Compound  Symmetry  Method  Remark  Result  lab value
ZrN(100) [Fm-3m] on NiAl(110) [Pm-3m]  -  r²SCAN+rVV10  -  work of separation 2.16 J/m²; shortest distance across 1.99 Å; contact potential -2.77 eV  -
InxGa1−xAs (x = 0.4375)/In0.1875Al0.8125As0.75Sb0.25 heterojunction, pseudomorphic on In0.875Al0.125As(001)  -  HSE06 with spin–orbit coupling  -  electron barrier from the first layer into the second 0.931 eV; hole barrier from the first layer into the second 0.183 eV; calculated first layer's gap 0.304 eV; calculated second layer's gap 1.42 eV  -
Ti(0001) [P63/mmc] on Sb2Te3(0001) [R-3m]  -  r²SCAN+rVV10  -  shortest distance across 2.58 Å; interface dipole 0.352 eV  -
CdF2(111) [Fm-3m]/Si(111) [Fd-3m] interface  -  r²SCAN+rVV10 with HSE06 band edges  -  valence offset (film less substrate) -4.56 eV; conduction offset (film less substrate) -0.450 eV  the interface of Si with CdF2: conduction band offset 0.6 eV (Si's edge is the higher, film, across a thin CaF2 layer on Si(111), XPS)
Ti(0001) [P63/mmc]/Sb2S3(101) [Pnma]  -  r²SCAN+rVV10 with HSE06 band edges  this method failed a lab check: a barrier's change between two metals on one substrate  electron barrier 0.829 eV; hole barrier 0.956 eV  -
Ca4Pd3Pt  P4/mmm  r2SCAN meta-GGA  -  density 6.57 g/cm³; energy above competing phases 22 meV/atom; cohesive energy 4.02 eV/atom; states at Fermi level 0.29 per eV per atom  -
Mn4Fe10AlB4  P-4m2  r2SCAN meta-GGA  -  largest atomic moment 2.86 μB; magnetisation 2.02 T; size of the spin polarisation at Fermi level 29 %; lead of parallel spins over the best other order 6 meV per magnetic atom  -
I4/mmm In(001) on Fm-3m MgO(100)  -  r²SCAN+rVV10 with HSE06 band edges  this method failed a lab check: a barrier's change between two metals on one substrate  electron barrier 3.74 eV; hole barrier 2.96 eV  -
MgF2(110) [P42/mnm]/Te2O5(001) [P21] interface, lattice match 2  -  r²SCAN+rVV10 with HSE06 band edges  -  valence offset (film less substrate) -2.53 eV; conduction offset (film less substrate) 3.77 eV  -
Ir(100) [Fm-3m] on BaWO4(112) [I41/a], lattice match 4  -  r²SCAN+rVV10  this method failed a lab check: work of separation  work of separation 1.21 J/m²  -
Li2O(111) [Fm-3m]/6H SiC(0001)A interface, lattice match 2  -  r²SCAN+rVV10 with HSE06 band edges  -  valence offset (film less substrate) -3.01 eV; conduction offset (film less substrate) 0.742 eV  -
BaTiF6(11-20) [R-3m]/ZnTe(110) [F-43m] interface  -  r²SCAN+rVV10 with HSE06 band edges  -  valence offset (film less substrate) -5.38 eV; conduction offset (film less substrate) -0.775 eV  -